First-principles data

Crystal, Symmetry, System, Functional, Remark, Result
ZrO2 (amorphous), -, "reaction Zr-O + H2 → Zr-H + H-O of one molecule with one Zr-O bond, one representative bond, d(Zr–O) = 2.02 Å, forming ∠Zr–O–Zr = 107° and 145°, attacked Zr bound to 7 O, leaving O to 3 Zr", transition-state theory on r2SCAN+rVV10, not checked against measurements; a learned potential made the glass; other bonds change too; may be several orders of magnitude too high; the search is unsure in glasses with a metal; the attacked bond doesn't fully break; no tunnelling or back reaction, "log10 of the rate in s⁻¹, normalized per bond, at the equilibrium gas loading for 1 bar and 25 °C -33.6"
•Ge≡Ge3 defect near the GeO2/Ge(001) interface, -, "0.9 Å into the Ge from interface 1, total charge +1, reaction: Ge-H + H in a bond of the channel → bare Ge + H2", HISS, "one path at one site in one model; an end point may not be fully relaxed; more than one step, with one saddle converged; the reactants have a lower arrangement; not checked against measurements", activation barrier in the forward direction 1.16 eV
Al2O3, R-3c, "corundum structure, equibiaxial tensile strain in the (11-20) plane, out-of-plane stress relaxed", r²SCAN, past the first instability in r2SCAN, "lowest vibrational frequency of a small supercell biaxially strained by 10% (rigid translations removed, imaginary shown as negative) -1.37 THz"
"H2S adsorbed on AlN(10-10), with one OH on each top Al and one H on each top N", -, "coverage 1.08 per nm², intact", HSE06-D3//r2SCAN+rVV10, "not checked against measurements; the surface is metastable, as it has a lower form", E_ads (negative for stable adsorption) -0.42 eV
in-plane O_S + V_S pair in a suspended 2H-MoS2 monolayer, -, -, rev-vdW-DF2, such values missed their lab check, "transition level ε(+/0) measured from the VBM -0.25 eV; transition level ε(+/0) measured down from the CBM 1.98 eV; Fermi-level position of the +1/0 charge-state transition, with the vacuum level as zero -6.41 eV; transition level ε(0/−) measured from the VBM 1.61 eV; transition level ε(0/−) measured down from the CBM 0.12 eV; Fermi-level position of the 0/-1 charge-state transition, with the vacuum level as zero -4.55 eV"
gas-phase ion-pair formation e⁻ + AlMe(NEt2) → AlMe⁺ + NEt2⁻ + e⁻, -, -, PBE0-D3(BJ)//ωB97X-D3(BJ), not checked against measurements, minimum energy thermochemically required for the reaction at 0 K 9.42 eV
the gas-phase dissociative ionization e⁻ + ZrCl4(OMe2) → ZrCl4⁺ + Me2O + 2 e⁻, -, -, PBE0-D3(BJ)//ωB97X-D3(BJ), not checked against measurements, minimum energy thermochemically required for the reaction at 0 K 11.79 eV
interstitial Na in a bond-switching model of normal-density amorphous SiO2, -, "in the 0 charge state, mean over the most stable site of each cell", HSE06 on r2SCAN geometries, not checked against measurements; the glass is a bond-switching model; charge or spin leaves the guest in some cells; an electronic state is unsure, E_sol (ref. free Na atom) 0.04 eV
H-terminated Si0.5Ge0.5(100)-(2×1) with one H per dimer atom, -, "etch step (*GeH)(*Si)2Si(OH) + H2O(g) → (*Si)2Si(OH)2 + *GeH2 (H2O breaking the Si-Ge dimer bond), reacting Si initially bonded to O (1.66 Å), Si (2.35 Å), Si (2.36 Å) and Ge (2.47 Å), breaking the 2.47 Å bond, cell area 1.22 nm²", transition-state theory on rev-vdW-DF2//r2SCAN+rVV10, r2SCAN+rVV10 missed its lab check on barriers; one random arrangement of the alloy, log10(r/s⁻¹) for barrier crossing per vacant site from the gas at 1 Torr and 25 °C -9.8; log10(r/s⁻¹) for barrier crossing per vacant site from the gas at 1 Torr and 250 °C -4.7; log10(r/s⁻¹) for barrier crossing per vacant site from the gas at 1 Torr and 600 °C -1.9; decadic logarithm of the barrier-crossing rate constant in s⁻¹ from the adsorbed state at 25 °C -6.1; decadic logarithm of the barrier-crossing rate constant in s⁻¹ from the adsorbed state at 250 °C 1.4; decadic logarithm of the barrier-crossing rate constant in s⁻¹ from the adsorbed state at 600 °C 5.4
CH3C(C)CH2(ads) → CH3C(C)CH(ads) + H(ads) on Al-terminated γ-TiAl(110), -, -, harmonic transition-state theory on rev-vdW-DF2, this method missed its lab check on barriers, "base-10 logarithm of the forward reaction rate constant in s⁻¹ at 200 °C 7.3; base-10 logarithm of the forward reaction rate constant in s⁻¹ at 300 °C 8.2; base-10 logarithm of the forward reaction rate constant in s⁻¹ at 400 °C 8.9; log10 of the reverse rate constant in s⁻¹ at 300 °C, per site at unit coverages 3.9"
O(2×2)/Ru(0001) surface with hcp-site O at 1/4 ML coverage, -, "Ru atom (in C9H9O3Ru; bonded to 7 C) of the adsorbed product of the step Ru(dmbd)(CO)3 → C9H9O3Ru* + H* (Ru(dmbd)(CO)3 dissociates at a C-H bond of one of the diene's methyls; dmbd = 2,3-dimethylbutadiene), surface coverage 0.99 nm⁻²", RPBE ΔSCF on r2SCAN+rVV10 geometries, not checked against measurements; the product may have lower forms; less sure for a transition metal in a compound, "core-level Ru 3d5/2 binding-energy shift (relative to Ru bonded to 7 C in gaseous Ru(dmbd)(CO)3, after adding the adsorbate-free surface's work function) -1.34 eV"
the reaction CH3CH* → CH3* + CH* on Co(0001), -, -, harmonic transition-state theory on rev-vdW-DF2, this method missed its lab check on barriers, "base-10 logarithm of the forward reaction rate constant in s⁻¹ at 200 °C 2.7; base-10 logarithm of the forward reaction rate constant in s⁻¹ at 300 °C 4.5; base-10 logarithm of the forward reaction rate constant in s⁻¹ at 400 °C 5.8; log10 of the reverse rate constant in s⁻¹ at 300 °C, per site at unit coverages 2.8"
aqueous equilibrium [Co(H2O)6]²⁺ + C2H4O7P2⁴⁻ ⇌ [Co(C2H4O7P2)(H2O)4]²⁻ + 2 H2O, -, "ligand, in any protonation state: 1-hydroxyethane-1,1-diphosphonate", LC-ωPBE-D3(BJ)/SMD//B3LYP-D4 with no outer waters, the same calculation in ωB97M-V/SMD missed its lab check; the method's mean absolute error on like measurements is 8.8 log units, log10 K_assoc at T = 25 °C 29.7
adsorbate-free Ir(111), -, "surface Ir atom (bonded to 9 Ir, and to O of the adsorbate; level with the adsorbate-free surface's top heavy atom) beside intact adsorbed MoOCl4, surface coverage 0.98 nm⁻²", r2SCAN+rVV10, "partly dissociated, with a bond stretched by over 18%; at best metastable, as a reacted form is lower", lower end of the Ir–Ir bond-length range 2.66 Å; largest bond length d(Ir–Ir) 2.83 Å; bond length between surface Ir and adsorbate O 2.05 Å
NbSi2, P6222, "free-standing (0001) nanofilm (thickness 0.22 nm), 1 atomic layer, in a competing nonmagnetic state", PBEsol on rescaled r2SCAN geometries, not checked against measurements; another spin state competes, area-normalized ballistic conductance in the [11-20] direction at 300 K 1.76 ×10¹⁵ S/m²; area-normalized ballistic conductance in the [10-10] direction at 300 K 1.83 ×10¹⁵ S/m²
gaseous pyridine, -, "C atom (bonded to H, N and C; one of 2 alike), isolated molecule", HSE06 ΔSCF on r2SCAN+rVV10 geometries, -, binding energy Eb of the carbon 1s level with respect to the vacuum level on a scale anchored to one measured peak 291.40 eV; XPS chemical shift of C 1s vs. C bonded to 4 H in CH4(g) 0.56 eV
oxygen dangling bond (two aluminum neighbors) with added hydrogen close to the interface of amorphous Al2O3 on single-layer MoS2, -, 2.0 Å into the a-Al2O3 from interface 2, HSE06+D3(BJ), one site in one model; shallow levels aren't counted; a lower structure may be missing; a lower state of another sort isn't counted, energetically favored charge state across the whole bandgap of monolayer (ML) MoS2 0.00 e
Si dangling bond (backed by two N and one O) with added Cl near the interface of SiO2 on Si3N4, -, 0.7 Å into the a-Si3N4 from interface 2, HISS, "one site in one model; the site was built around H, so may be tight; a lower structure may be missing; not checked against measurements", "reaction energy for defect passivation using Cl2 molecules as source or sink of atoms, Fermi level at the middle of the amorphous Si3N4 band gap (exothermic negative) -2.92 eV; reaction energy of passivation by HCl with release of 1/2 H2, Fermi level at midgap of amorphous Si3N4 (negative = exothermic) -1.90 eV"
single Ni atom on free-standing graphene with a C monovacancy whose 3 edge atoms are substituted by N, -, -, HSE06+rVV10 on r2SCAN+rVV10 geometries, the same calculation in r2SCAN+rVV10 missed its lab check, "binding strength at the deepest site, measured from the isolated atom (positive if bound) 4.47 eV; penetration transition-state energy vs. free atom -3.00 eV; ΔE at the most stable site, relative to an adatom on the defect-free sheet -3.90 eV; saddle-point energy for permeation through the sheet, relative to an adatom on the pristine sheet -2.43 eV"
gas-phase dissociative electron attachment e⁻ + ZnEt(NEtMe) → Zn(NEtMe) + C2H5⁻, -, -, B2GP-PLYP-D3(BJ)//ωB97X-D3(BJ), not checked against measurements, minimum energy thermochemically required for the reaction at 0 K 3.28 eV
3C-SiC, F-43m, "vacancy of C next to interstitial H, 3C polytype, charge 0, spin 1/2, about C2v symmetry", PBEsol on HSE06 geometries, another electronic state than HSE06's, total spin population on the C atoms 0.25 electrons; total spin population on the H atoms 0.01 electrons; total spin population on the Si atoms 0.74 electrons
a-MoO3 with 4.1 OH/nm² (Mo native oxide model), -, "reaction O-H* + HfCl4 → O-HfCl3* + HCl at a full inhibitor layer of acetic acid (bound by AcOH + OH* → C2H3O2* + H2O; 4.1 per nm²), less one molecule per cell,, 1.46 nm² of surface per supercell", optB88-vdW//r2SCAN+rVV10, "not checked against measurements; a structure isn't fully relaxed; from a constrained structure, not a true saddle; one patch of a glass that a learned potential made; the reference layer relaxed to a lower form; the true top may be higher", "transition-state energy referenced to the reactants at infinite separation -0.76 eV; energy barrier with respect to the adsorbed state 0.30 eV; transition-state destabilization by the inhibitor (positive if raised), inhibited minus uninhibited surface at their respective best sites -0.10 eV"
"gas-phase electron–GeH2(NH2)2 collision process yielding the GeH(NH2)2⁺ fragment ion, a neutral H atom and 2 free electrons", -, -, r2SCAN-D4//ωB97X-D3(BJ), not checked against measurements, minimum energy thermochemically required for the reaction at 0 K 9.65 eV
isolated neutral Al–Ag atom pair, -, "lowest electronic state found, positive when Ag carries the partial positive charge", scalar-relativistic r2SCAN, -, permanent dipole moment (PDM) at R = 0.2 Å -0.29 D; permanent dipole moment (PDM) at R = 0.25 Å -1.27 D; permanent dipole moment (PDM) at R = 0.3 Å -2.13 D; permanent dipole moment (PDM) at R = 0.35 Å -0.94 D; permanent dipole moment (PDM) at R = 0.4 Å -0.07 D; permanent dipole moment (PDM) at R = 0.45 Å 0.17 D
dissociative electron attachment to gas-phase GeH3(NH2) yielding GeH2(NH2)⁻ + H, -, -, PBE0-D3(BJ)//ωB97X-D3(BJ), not checked against measurements, minimum energy thermochemically required for the reaction at 0 K 1.98 eV
"MFM capacitor at 0 V (ferroelectric: tetragonal P4mm PbTiO3 (001), both electrodes: Cu (001))", -, "17 cation planes thick, ending in PbO, fcc Cu strained to fit the film, abrupt single-domain model", r2SCAN+rVV10, "not checked against measurements; the electrode is strained by up to 8.7%; a band edge is near the Fermi level in r2SCAN+rVV10, so carriers may spill into the film", normalized out-of-plane polarization P/P_bulk in the middle of the film 84 %
isolated neutral S–Ga atom pair, -, "lowest electronic state found, positive when Ga carries the partial positive charge", scalar-relativistic r2SCAN, -, permanent dipole moment (PDM) at R = 0.5 Å -2.01 D; permanent dipole moment (PDM) at R = 0.6 Å -3.08 D; permanent dipole moment (PDM) at R = 0.7 Å 0.29 D; permanent dipole moment (PDM) at R = 0.8 Å -0.10 D; permanent dipole moment (PDM) at R = 0.9 Å -0.19 D; permanent dipole moment (PDM) at R = 1 Å -0.15 D
amorphous Ga-Zn oxide (Ga:Zn = 1:2), -, nearest metal to an H on metal at an O vacancy holding one H (charge +1), r2SCAN ΔSCF, not checked against measurements; a learned potential made the glass; some sites include a lasting rearrangement of the glass, 1-standard-deviation spread of the Ga 2p XPS chemical shift over the 4 sites at which that atom is gallium 0.14 eV
"ZrO2:Si (Pca2₁, Si on 6.25% of cation sites)", -, "zero stress, single Zr30Si2O64 SQS, lowest-energy unconstrained switching path found, 32 f.u. reversed", r²SCAN, not checked against measurements; the path passes a structure below both polar states, switching barrier Eb 3.9 meV per formula unit
amorphous InGaZnO4 quenched at 3 K/ps, -, "O atom (bonded to 2 In and 1 Ga; to 2 In and 2 Ga without the defect; 2.38 Å from the defect) at an O vacancy (charge +2; the missing O was bonded to 2 In, 1 Ga and 1 Zn; nearest metals Zn at 2.0 Å, In at 2.4 Å, Ga at 2.6 Å, In at 2.8 Å and Zn at 3.2 Å)", r²SCAN, "not checked against measurements; a learned potential made the glass; without the cell's charged background, about 0.2 eV higher per unit of positive charge; with the core hole its sign may differ", "initial-state chemical shift of the O 1s binding energy from its mean in the defect-free film -0.12 eV; ΔEB(O 1s, initial state) with respect to the same site in the defect-free cell -0.30 eV"
the gas-phase reaction HfCp(NMe2)3 → HfCpH(NMe2)2 + MeN=CH2, -, -, ωB97M-V//PBE0-D3(BJ), not checked against measurements, enthalpy of reaction at 298 K 178.1 kJ mol⁻¹; Gibbs free energy of reaction at 298 K and 1 bar 127 kJ mol⁻¹; Gibbs free energy of reaction at 500 K and 1 bar 90 kJ mol⁻¹; Gibbs free energy of reaction at 700 K and 1 bar 54 kJ mol⁻¹
gaseous Ni(C2H4)(CO)3, -, name: tricarbonyl(ethylene)nickel, PBE0-D3(BJ)//ωB97X-D3(BJ), not checked against measurements; the double hybrid and the other functionals disagree, ionization energy without geometry relaxation 7.82 eV; adiabatic ionization energy 7.44 eV